Relaxed structures from a DFT study of interstitial Pt in Al7BN8 (Cm)

They can include metastable forms and reference structures, such as a clean host or a free molecule. Learned potentials proposed many of the starting structures, and made any amorphous part.

A periodic cell (Al42B6N48Pt, charge +2), relaxed in DD-RSH-CAM with forces of up to 0.12 eV/Å left:
97
Lattice="9.7657 0 0.0055 4.8829 -9.1373 0.0027 -0.0177 0 -10.5579" pbc="T T T"
N 8.024 -9.134 -10.55
Al 5.025 -6.118 -10.523
N 12.927 -6.127 -10.549
Al 2.611 -1.605 -9.867
Al 7.308 -1.456 -9.932
Al 2.555 -4.625 -9.71
Al 7.41 -4.588 -9.721
N 10.468 -4.612 -9.708
N 5.456 -1.557 -9.677
N 10.494 -1.508 -9.678
N 5.493 -7.663 -9.605
Al 7.365 -7.675 -9.634
N 10.366 -7.599 -9.607
Al 12.263 -7.594 -9.642
N 5.523 -4.55 -9.609
N 7.82 -0.987 -8.225
N 8.166 -4.754 -7.995
N 2.991 -1.808 -8.027
Al 4.933 -7.57 -7.851
Al 10.031 -4.76 -7.948
Al 4.959 -4.62 -7.851
Al 4.888 -1.554 -7.898
Al 1.068 -1.426 -7.883
Al 9.822 -7.653 -7.838
N 12.805 -7.416 -7.767
N 3.048 -4.804 -7.813
Pt 8.453 -2.647 -7.802
N 7.909 -7.744 -7.709
Al 12.165 -8.955 -6.953
N 10.642 -6.178 -6.975
N 5.569 -6.08 -6.969
Al 7.403 -6.062 -6.954
B 12.265 -6.143 -6.995
Al 2.554 -3.263 -6.984
N 10.385 -3.117 -7.015
N 5.455 -0.052 -6.992
N 5.804 -9.001 -6.917
N 5.642 -3.07 -6.848
B 7.26 -8.673 -6.711
B 7.024 -3.02 -6.43
N 7.845 -9.055 -5.37
N 12.753 -6.092 -5.391
Al 9.74 -9.122 -5.256
Al 4.868 -6.097 -5.256
N 7.961 -0.005 -5.268
Al 4.946 -9.127 -5.223
N 7.996 -6.069 -5.224
Al 9.88 -6.099 -5.244
N 3.046 -3.05 -5.249
N 7.744 -3.065 -5.169
Al 9.726 -3.057 -5.238
Al 4.885 -3.057 -5.108
N 10.371 -7.637 -4.356
Al 12.247 -7.623 -4.36
Al 2.457 -4.566 -4.352
N 10.345 -4.549 -4.359
Al 2.443 -1.538 -4.367
N 10.336 -1.544 -4.379
N 5.478 -7.592 -4.338
Al 7.351 -7.535 -4.291
N 5.452 -4.615 -4.311
N 5.429 -1.481 -4.331
Al 7.302 -1.419 -4.267
Al 7.316 -4.67 -4.236
N 12.8 -7.737 -2.553
Al 4.946 -7.631 -2.56
Al 9.842 -7.607 -2.578
Al 9.843 -4.601 -2.565
Al 9.843 -1.515 -2.571
N 7.925 -7.485 -2.502
N 7.93 -4.738 -2.474
Al 4.936 -4.584 -2.539
N 3.026 -4.462 -2.545
N 3.024 -1.649 -2.548
Al 4.932 -1.526 -2.547
N 7.927 -1.384 -2.512
B 2.472 -3.105 -1.769
N 10.601 -3.059 -1.76
Al 7.382 -9.133 -1.715
N 10.593 -9.128 -1.742
B 12.246 -9.079 -1.749
N 5.717 -6.108 -1.713
B 7.355 -6.127 -1.689
N 10.441 -6.11 -1.72
Al 12.273 -6.111 -1.704
N 5.57 -3.054 -1.741
Al 7.403 -3.064 -1.743
N 0.668 -0.005 -1.721
N 12.762 -9.069 -0.253
N 3.049 -3.13 -0.258
N 7.879 -6.139 -0.144
Al 9.898 -9.115 0.003
Al 9.787 -6.112 -0.014
Al 4.929 -3.085 -0.033
Al 9.948 -3.054 0.004
N 8.052 -3.041 -0.017
Al 0.018 -0.015 -0.001

A periodic cell (Al42B6N48Pt, charge -1, atomic moments summing to 0.5 μB), relaxed in r2SCAN:
97
Lattice="9.7657 0 0.0055 4.8829 -9.1373 0.0027 -0.0177 0 -10.5579" pbc="T T T"
Al 9.944 -3.04 -10.551
Al 0.006 0.001 -10.551
N 8.027 -9.118 -10.533
Al 9.886 -9.104 -10.521
Al 5.005 -6.118 -10.536
Al 9.759 -6.071 -10.54
N 12.914 -6.099 -10.54
Al 4.91 -3.037 -10.548
Al 7.36 -4.654 -9.833
Al 7.37 -1.447 -9.792
Al 2.572 -4.581 -9.67
N 10.5 -4.578 -9.71
Al 2.558 -1.494 -9.658
N 10.474 -1.495 -9.691
N 5.507 -7.643 -9.619
Al 7.396 -7.636 -9.614
N 10.379 -7.569 -9.611
Al 12.265 -7.564 -9.624
N 5.485 -4.558 -9.639
N 5.494 -1.525 -9.629
N 8.205 -5.188 -8.259
Pt 7.95 -3.12 -8.055
N 8.129 -1.047 -8.135
Al 9.974 -4.633 -7.932
Al 9.945 -1.468 -7.911
N 7.917 -7.853 -7.754
Al 4.959 -7.611 -7.846
Al 9.815 -7.6 -7.835
N 12.819 -7.374 -7.778
N 3.054 -4.662 -7.802
Al 4.968 -4.577 -7.823
Al 4.975 -1.501 -7.819
N 3.06 -1.429 -7.799
N 5.754 -9.124 -6.992
N 10.437 -9.116 -6.973
Al 12.27 -8.997 -6.993
Al 7.384 -6.164 -6.978
N 5.544 -6.1 -6.982
N 10.655 -6.102 -6.986
B 12.251 -6.078 -6.994
Al 2.524 -3.043 -6.954
N 10.447 -3.045 -6.966
B 2.48 -0.003 -6.996
N 5.525 -3.036 -6.817
B 6.994 -3.375 -6.356
N 12.765 -6.067 -5.373
N 2.996 -0.025 -5.378
Al 5.007 -9.135 -5.266
Al 9.765 -9.13 -5.261
N 12.893 -9.116 -5.26
Al 4.883 -6.084 -5.267
Al 9.906 -6.088 -5.258
Al 9.742 -3.04 -5.257
N 8.038 -6.121 -5.25
N 3.055 -3.039 -5.19
Al 4.883 -3.034 -5.097
N 7.82 -3.01 -5.099
N 5.506 -7.591 -4.364
Al 7.385 -7.611 -4.38
N 10.397 -7.632 -4.353
Al 12.269 -7.616 -4.371
Al 7.342 -4.66 -4.335
N 5.457 -4.606 -4.301
Al 2.468 -4.546 -4.337
N 10.364 -4.547 -4.345
Al 2.461 -1.536 -4.335
N 5.47 -1.469 -4.304
N 10.356 -1.532 -4.343
Al 7.346 -1.41 -4.291
Al 4.959 -7.622 -2.589
Al 9.841 -7.597 -2.582
N 7.929 -7.521 -2.561
Al 9.834 -4.585 -2.571
Al 9.84 -1.495 -2.565
N 12.811 -7.709 -2.547
N 7.92 -4.736 -2.525
Al 4.95 -4.569 -2.535
N 3.041 -4.436 -2.502
N 3.041 -1.643 -2.504
Al 4.95 -1.509 -2.535
N 7.927 -1.343 -2.5
B 7.365 -6.141 -1.751
Al 7.406 -3.044 -1.77
N 10.609 -3.038 -1.756
N 5.554 -9.121 -1.715
Al 7.391 -9.13 -1.692
N 10.591 -9.11 -1.72
B 12.248 -9.086 -1.724
N 5.705 -6.107 -1.736
N 10.434 -6.094 -1.712
Al 12.27 -6.086 -1.694
B 2.475 -3.04 -1.725
N 5.567 -3.038 -1.714
N 7.876 -6.165 -0.259
N 12.766 -9.061 -0.212
N 3.049 -3.034 -0.144
N 8.077 -3.039 -0.067

A periodic cell (Al42B6N48Pt, charge -1, atomic moments summing to 0.5 μB), relaxed in r2SCAN:
97
Lattice="9.7657 0 0.0055 4.8829 -9.1373 0.0027 -0.0177 0 -10.5579" pbc="T T T"
Al 0.027 -0.009 -10.55
Al 5.062 -0.006 -10.554
Al 5.005 -6.064 -10.535
Al 9.759 -6.112 -10.54
N 12.914 -6.085 -10.54
N 8.028 -3.066 -10.533
Al 9.886 -3.079 -10.521
Al 4.889 -3.046 -10.548
Al 7.36 -7.53 -9.833
Al 2.487 -1.6 -9.795
N 10.501 -7.605 -9.71
Al 12.339 -7.603 -9.664
N 5.59 -1.55 -9.694
Al 7.44 -1.552 -9.655
N 5.484 -7.624 -9.637
Al 2.499 -4.619 -9.63
N 10.378 -4.613 -9.611
N 5.508 -4.539 -9.619
Al 7.396 -4.548 -9.614
N 10.377 -1.519 -9.626
N 8.207 -6.997 -8.258
Pt 7.951 -9.064 -8.056
N 3.244 -2.001 -8.14
Al 9.976 -7.55 -7.932
Al 5.061 -1.578 -7.913
Al 4.967 -7.606 -7.822
N 12.82 -7.523 -7.795
N 3.055 -4.811 -7.783
Al 4.96 -4.571 -7.846
Al 9.815 -4.582 -7.835
N 7.916 -4.332 -7.753
N 7.942 -1.618 -7.798
Al 9.858 -1.544 -7.816
N 5.544 -6.082 -6.982
N 10.655 -6.079 -6.987
B 12.252 -6.106 -6.994
Al 7.384 -6.02 -6.978
Al 2.505 -3.188 -6.999
N 5.754 -3.056 -6.991
N 10.437 -3.066 -6.974
B 7.362 -3.044 -6.993
N 5.564 -0.002 -6.969
Al 7.406 -0.005 -6.952
N 0.642 -0.007 -6.819
B 6.993 -8.808 -6.357
N 12.764 -6.118 -5.373
N 7.878 -3.022 -5.375
Al 4.883 -6.099 -5.266
Al 9.907 -6.094 -5.258
N 3.129 -3.067 -5.266
Al 9.764 -3.053 -5.261
Al 5.008 -3.048 -5.265
Al 4.859 -0.005 -5.26
N 8.039 -6.062 -5.25
N 7.939 -0.007 -5.187
Al 0 -0.012 -5.099
N 2.936 -0.035 -5.102
Al 2.505 -4.568 -4.377
N 5.505 -4.592 -4.364
Al 7.385 -4.573 -4.38
N 10.398 -4.55 -4.352
N 5.458 -7.576 -4.301
N 10.363 -7.636 -4.346
Al 12.233 -7.638 -4.331
Al 7.343 -7.522 -4.335
Al 2.463 -1.636 -4.294
N 10.353 -1.576 -4.301
N 5.473 -1.513 -4.345
Al 7.344 -1.511 -4.332
Al 9.835 -7.597 -2.571
N 7.928 -4.664 -2.561
Al 4.96 -4.56 -2.589
Al 9.841 -4.586 -2.582
N 3.047 -4.476 -2.553
Al 4.956 -1.55 -2.568
N 12.806 -7.748 -2.497
Al 4.949 -7.613 -2.535
N 7.921 -7.448 -2.524
N 3.043 -1.704 -2.504
Al 9.834 -1.536 -2.531
N 7.925 -1.404 -2.501
B 7.364 -6.044 -1.751
Al 2.524 -0.002 -1.773
N 5.726 -0.006 -1.759
N 5.704 -6.074 -1.735
N 10.434 -6.088 -1.711
Al 12.27 -6.097 -1.694
B 2.482 -3.099 -1.73
N 5.555 -3.06 -1.715
Al 7.392 -3.054 -1.692
N 10.591 -3.071 -1.72
N 0.684 -0.005 -1.716
B 7.358 -0.007 -1.722
N 7.876 -6.02 -0.259
N 2.999 -3.123 -0.218
N 3.195 -0.007 -0.07
N 7.931 -0.013 -0.141
